{"compound": "L12 PtPd3", "system": "-2% (001) biaxial strain", "method": "r2SCAN meta-GGA", "remark": "doubtful", "mean Fermi velocity ⟨vF⟩ [10⁵ m/s]": 2.645}
{"compound": "ordered Ga0.4Sc0.6N", "space_group": "C2/m", "method": "PET-MAD-S 1.6 (machine-learned potential)", "mean atomic volume [Å³ per atom]": 10.6}
{"compound": "intermetallic TiFeMo", "space_group": "Imma", "method": "HSE06 hybrid DFT", "min. optical phonon freq. at Γ (imag. as negative) [cm^-1]": 85.21}
{"compound": "intermetallic TiZr2", "space_group": "I4/mmm", "method": "r2SCAN meta-GGA", "enthalpy of formation [eV/atom]": 0.08}
{"compound": "magnesium yttrium hafnium oxide MgY2HfO6", "space_group": "R-3", "method": "r²SCAN+D3(BJ)-ATM", "mean atomic volume [Å³ per atom]": 12.4}
{"compound": "intermetallic FePd2Cu", "space_group": "P4/mmm", "system": "uniaxial strain ε = -1.5% along [001]", "method": "MACE-MPA-0 (machine-learned potential)", "mean atomic volume [Å³ per atom]": 13.9}
{"compound": "Au3 F2 S1", "space_group": "Immm", "system": "uniaxial strain ε = +2.4% along [100]", "method": "rVV10", "D(E) averaged from about 0.2 eV below to about 0.2 eV above EF [states/eV per atom]": 0.283, "E_strained − E_unstrained [meV/atom]": 1.847, "σ_uniaxial (tensile > 0) [GPa]": 1.475}
{"compound": "calcium hafnium zirconium phosphide Ca2HfZrP4", "space_group": "P2/m", "method": "vdW-DF2", "computed energy gap [eV]": 0.00}